PET-OMAD-S (machine-learned potential) predicts that PtZn2Al (Pmmn, no. 59) (remark: without LO-TO splitting) has a highest optical phonon frequency at Γ of 276 cm⁻¹.
SevenNet-l3i5 (machine-learned potential) predicts that FeNi2HgN (P4/mmm) (on the lattice of FeNi2ZnN) (remark: without LO-TO splitting) has a highest optical phonon frequency at Γ of 606 cm⁻¹.
r²SCAN predicts that Al5P2As2Bi (R3m, no. 160) (-1.5% equibiaxial strain in (0001)) (remark: without LO-TO splitting) has a highest optical phonon frequency at Γ of 443 cm⁻¹.
r²SCAN gives Hg2GeSiSb4 (I-4, no. 82) (remark: without LO-TO splitting) a highest optical phonon frequency at Γ of 317 cm⁻¹.
GGA-PBEsol predicts that MnP-type IrSi (Pnma, no. 62) (remark: without LO-TO splitting) has a highest optical phonon frequency at Γ of 435 cm⁻¹.
MACE-MPA-0 (machine-learned potential) predicts that Sr3PdAs4 (Immm) (+1.2% biaxial strain in the (001) plane) (remark: without LO-TO splitting) has a highest optical phonon frequency at Γ of 203 cm⁻¹.
rVV10 predicts that ZrTa3Si4Te4 (I4mm, no. 107) (remark: without LO-TO splitting) has a highest optical phonon frequency at Γ of 399 cm⁻¹.
SevenNet-l3i5 (machine-learned potential) predicts that Ti3C2N (I4/mmm, no. 139) (remark: without LO-TO splitting) has a highest optical phonon frequency at Γ of 689 cm⁻¹.